Computed values

- trigonal tungsten hemicarbide (P-31m), F_i migration: r2SCAN+rVV10 on rescaled r2SCAN geometries (remark: not checked against measurements; reaching this path from the most stable site may cost more) migration barrier for diffusion within the (001) plane (without zero-point energy) 1.34 eV, migration barrier for diffusion within the (001) plane (with zero-point energy from r2SCAN) 1.35 eV
- isolated Ta atom adsorbed at the B-type ledge of Re(0001) (triangular microfacet geometry): transition-state theory on PBEsol with r2SCAN+rVV10's prefactor (remark: the same calculation in r2SCAN+rVV10 missed its lab check on barriers) rate per path of hopping along the step's foot (25 °C) 3.7e+06 s⁻¹, rate per path of hopping along the step's foot (100 °C) 5.2e+07 s⁻¹, rate per path of hopping along the step's foot (250 °C) 1.1e+09 s⁻¹, rate per path of hopping along the step's foot (400 °C) 5.6e+09 s⁻¹
- aminated m-HfO2(001) with 3.8 bridging NH2/nm² and 3.8 bridging OH/nm², Cl atom (bonded to Hf of the surface; accepting an H bond from N) of reacted Cl2 (split into Cl (on Hf) and Cl (on N)), adsorption density 0.95 nm⁻²: r2SCAN on r2SCAN+rVV10 geometries (remark: the surface is metastable, as it has a lower form; other products may be lower) Bader charge of Cl (ground state) -0.72 e, Bader charge of Cl (with the core hole, counting its charge) 0.04 e, adsorbate's gain of Bader electrons with the core hole (which overstates the charge transfer) 0.21
- sapphire (aluminium oxide), yttrium at the aluminum position next to magnesium at the aluminum position (Y_Al–Mg_Al), charge +1, spin 1, about C1 symmetry, nucleus: Al with 6 O at 1.83 to 2.01 Å, 1.88 Å from the atom with the most spin: HSE quadrupole coupling eQVzz/h of ²⁷Al -2.77 MHz, field-gradient asymmetry η 0.49, net spin on the atom (in its Voronoi cell) -0.009 electrons, net s spin on the atom (in its PAW sphere) -0.003 electrons, net p spin on the atom (in its PAW sphere) -0.005 electrons, net d spin on the atom (in its PAW sphere) -0.002 electrons